r2SCAN gives Ti4Hf2C3P3 (C2/c) a mean Bader basin volume (Hf) of 11.7 Å³, a mean Bader basin volume (Ti) of 8.9 Å³, a mean Bader basin volume (C) of 14.2 Å³ and a mean Bader basin volume (P) of 20.1 Å³.
r2SCAN gives MnLa2N3 (P1) a mean Bader basin volume (La) of 19.2 Å³, a mean Bader basin volume (Mn) of 9.8 Å³ and a mean Bader basin volume (N) of 14.5 Å³.
r2SCAN predicts that In2Ca3P4 (C2/c) has a mean Bader basin volume (Ca) of 14.8 Å³, a mean Bader basin volume (In) of 20.5 Å³ and a mean Bader basin volume (P) of 35.2 Å³.
r2SCAN predicts that Ga2Y3La (Pmc21) has a mean Bader basin volume (La) of 28.0 Å³, a mean Bader basin volume (Y) of 20.9 Å³ and a mean Bader basin volume (Ga) of 38.7 Å³.
r2SCAN gives Ag2Ca3Sr2 (C2/m) a mean Bader basin volume (Sr) of 28.2 Å³, a mean Bader basin volume (Ca) of 28.1 Å³ and a mean Bader basin volume (Ag) of 57.0 Å³.
r2SCAN+rVV10 predicts that PtLiCsBr6 (P312) has a mean Bader basin volume (Cs) of 39.4 Å³, a mean Bader basin volume (Li) of 3.7 Å³, a mean Bader basin volume (Pt) of 16.1 Å³ and a mean Bader basin volume (Br) of 36.3 Å³.
r2SCAN predicts that Ca4MgGa2 (R-3m) has a mean Bader basin volume (Ca) of 17.5 Å³, a mean Bader basin volume (Mg) of 20.9 Å³ and a mean Bader basin volume (Ga) of 54.8 Å³.
r2SCAN+rVV10 gives C7H9N3O (P21/c) a mean Bader basin volume (C) of 9.8 Å³, a mean Bader basin volume (H) of 4.6 Å³, a mean Bader basin volume (O) of 18.1 Å³ and a mean Bader basin volume (N) of 14.2 Å³.
r2SCAN gives Hf8NiTe6 (Pmmn) a mean Bader basin volume (Ni) of 21.0 Å³, a mean Bader basin volume (Hf) of 17.3 Å³ and a mean Bader basin volume (Te) of 35.6 Å³.
r2SCAN predicts that PtRh5Ta2 (Pbam) has a mean Bader basin volume (Ta) of 12.1 Å³, a mean Bader basin volume (Rh) of 15.1 Å³ and a mean Bader basin volume (Pt) of 17.3 Å³.
r2SCAN predicts that AgZrO5As (C2/c) has a mean Bader basin volume (Ag) of 19.8 Å³, a mean Bader basin volume (Zr) of 10.1 Å³, a mean Bader basin volume (As) of 7.7 Å³ and a mean Bader basin volume (O) of 14.9 Å³.
r2SCAN+rVV10 predicts that C21H16O2S (P1) has a mean Bader basin volume (C) of 10.5 Å³, a mean Bader basin volume (H) of 6.6 Å³, a mean Bader basin volume (O) of 16.1 Å³ and a mean Bader basin volume (S) of 24.2 Å³.
r2SCAN predicts that RhMgGe (Pnma) has a mean Bader basin volume (Mg) of 6.0 Å³, a mean Bader basin volume (Rh) of 22.8 Å³ and a mean Bader basin volume (Ge) of 20.0 Å³.
r2SCAN predicts that InTi2N (R-3m) has a mean Bader basin volume (Ti) of 10.4 Å³, a mean Bader basin volume (In) of 24.7 Å³ and a mean Bader basin volume (N) of 11.9 Å³.
r2SCAN predicts that Ti3AsN (Cmcm) has a mean Bader basin volume (Ti) of 10.7 Å³, a mean Bader basin volume (As) of 22.4 Å³ and a mean Bader basin volume (N) of 11.8 Å³.
r2SCAN gives La6Ir2PtAu3 (C2/m) a mean Bader basin volume (La) of 22.6 Å³, a mean Bader basin volume (Ir) of 32.4 Å³, a mean Bader basin volume (Pt) of 32.9 Å³ and a mean Bader basin volume (Au) of 34.9 Å³.